At the DFT-r2SCAN level, IrAl (CsCl prototype), Σ5 (310)[001] symmetric tilt GB, Mg on Al site (1 solute atom per 0.85 nm²) (remark: not checked against measurements) shows a segregation energy at the most stable site, relative to a substitutional site in bulk IrAl (negative = favorable segregation) of 0.04 eV.